First-principles data

Formula; System; Theory; Remark; Result
amorphous oxide with a metal composition of In:Ga:Zn = 2:3:1; "O atom (bonded to 1 In and 2 Ga; 3.76 Å from the defect) at an O vacancy holding one H (charge +1; as H on metal; the missing O was bonded to 1 In, 2 Ga and 1 Zn; nearest metals Ga at 1.8 Å, Zn at 2.2 Å, In at 2.4 Å, Ga at 3.1 Å and Zn at 3.5 Å)"; DFT (r2SCAN); "such values missed their lab check; a learned potential made the glass; includes a lasting rearrangement of the glass"; "quadrupole coupling C_Q of ¹⁷O 3.44 MHz; field-gradient asymmetry η 0.88"
non-crystalline In-Ga oxide of metal composition In:Ga = 1:2; "O atom (bonded to 3 In; 3.09 Å from the defect) at interstitial H (charge +1; as a hydroxyl; nearest metals Ga at 2.3 Å, Ga at 2.4 Å, In at 2.5 Å, Ga at 3.0 Å and In at 3.0 Å)"; DFT (r2SCAN); "such values missed their lab check; a learned potential made the glass"; "quadrupole coupling C_Q of ¹⁷O 5.04 MHz; field-gradient asymmetry η 0.17"
amorphous oxide with a metal composition of In:Ga:Zn = 3:2:1; "O atom (bonded to 3 Ga; to 1 In and 2 Ga without the defect; 1.95 Å from the defect) at interstitial H (charge -1; as a hydroxyl; nearest metals Ga at 2.4 Å, Ga at 2.5 Å, In at 2.6 Å, In at 2.9 Å and Ga at 3.3 Å)"; LAK on r2SCAN geometries; "such values missed their lab check; a learned potential made the glass; metals trap two of the electrons, and in HSE06 such forms are almost never as stable as charge +1"; quadrupole coupling C_Q of ¹⁷O 3.54 MHz
Ga2O3 in the amorphous state; "O atom (bonded to 3 Ga; 3.14 Å from the defect) at interstitial H (charge +1; as a hydroxyl; nearest metals Ga at 2.3 Å, Ga at 2.6 Å, Ga at 2.7 Å, Ga at 2.7 Å and Ga at 2.9 Å)"; LAK on r2SCAN geometries; "such values missed their lab check; a learned potential made the glass"; quadrupole coupling C_Q of ¹⁷O 4.52 MHz
non-crystalline In-Zn oxide of metal composition In:Zn = 1:3; "O atom (bonded to 1 In and 3 Zn; 2.69 Å from the defect) at interstitial H (charge -1; as H on metal; nearest metals Zn at 1.6 Å, Zn at 1.7 Å, Zn at 2.0 Å, Zn at 2.6 Å and Zn at 3.4 Å)"; LAK on r2SCAN geometries; "such values missed their lab check; a learned potential made the glass; usually not the lowest form at this charge"; quadrupole coupling C_Q of ¹⁷O -2.09 MHz
non-crystalline In-Ga oxide of metal composition In:Ga = 1:5; "O atom (bonded to 3 Ga; 3.08 Å from the defect) at an O vacancy (charge 0; the missing O was bonded to 3 Ga; nearest metals Ga at 1.4 Å, Ga at 1.7 Å, Ga at 2.1 Å, Ga at 3.1 Å and Ga at 3.6 Å)"; DFT (r2SCAN); "such values missed their lab check; a learned potential made the glass"; "quadrupole coupling C_Q of ¹⁷O 5.67 MHz; field-gradient asymmetry η 0.31"
non-crystalline In-Ga oxide of metal composition In:Ga = 2:1; "O atom (bonded to 3 In; 3.72 Å from the defect) at interstitial H (charge -1; as H on metal; nearest metals Ga at 1.5 Å, In at 2.5 Å, Ga at 2.6 Å, Ga at 3.1 Å and In at 3.4 Å)"; HSE06 on r2SCAN geometries; "such values missed their lab check; a learned potential made the glass; usually not the lowest form at this charge; includes a lasting rearrangement of the glass"; quadrupole coupling C_Q of ¹⁷O 5.42 MHz
amorphous In-Ga-Zn oxide (In:Ga:Zn = 2:1:3); "O atom (bonded to 2 In, 1 Ga and 1 Zn; 3.85 Å from the defect) at an O vacancy (charge +2; the missing O was bonded to 2 Ga and 1 Zn; nearest metals Ga at 1.4 Å, Zn at 2.2 Å, Ga at 2.5 Å, Zn at 2.7 Å and Zn at 2.8 Å)"; HSE06 on r2SCAN geometries; "such values missed their lab check; a learned potential made the glass; includes a lasting rearrangement of the glass"; quadrupole coupling C_Q of ¹⁷O -2.76 MHz
amorphous Ga-Zn oxide (Ga:Zn = 1:1); O atom (bonded to 2 Ga and 2 Zn at 1.91 to 2.01 Å), defect-free, quenched sample 8; HSE06 on r2SCAN geometries; "such values missed their lab check; a learned potential made the glass; the sign means little, as η is near 1"; quadrupole coupling C_Q of ¹⁷O 2.02 MHz
amorphous Ga-Zn oxide (Ga:Zn = 2:1); "O atom (bonded to 2 Ga and 1 Zn; 2.87 Å from the defect) at an O vacancy with one H 3.4 Å away (charge +1; as H on metal; the missing O was bonded to 2 Ga and 1 Zn; the metals nearest to the vacant site are Ga at 1.7 Å, Ga at 2.0 Å, Zn at 2.1 Å, Ga at 3.3 Å and Zn at 3.4 Å)"; LAK on r2SCAN geometries; "such values missed their lab check; a learned potential made the glass"; quadrupole coupling C_Q of ¹⁷O 5.16 MHz
amorphous InGaZnO4 of low density (4.75 g/cm³); "O atom (bonded to 3 In; 2.54 Å from the defect) at an O vacancy (charge 0; the missing O was bonded to 2 In and 1 Ga; nearest metals Ga at 1.4 Å, In at 2.0 Å, In at 2.0 Å, Ga at 3.1 Å and Zn at 3.1 Å)"; HSE06 on r2SCAN geometries; "such values missed their lab check; a learned potential made the glass"; quadrupole coupling C_Q of ¹⁷O 5.53 MHz
non-crystalline Ga-Zn oxide of metal composition Ga:Zn = 5:1; "O atom (bonded to 3 Ga; 3.55 Å from the defect) at interstitial H (charge +1; as a hydroxyl; nearest metals Ga at 2.4 Å, Ga at 2.4 Å, Ga at 2.5 Å, Ga at 2.9 Å and Zn at 3.1 Å)"; DFT (r2SCAN); "such values missed their lab check; a learned potential made the glass"; "quadrupole coupling C_Q of ¹⁷O 4.76 MHz; field-gradient asymmetry η 0.58"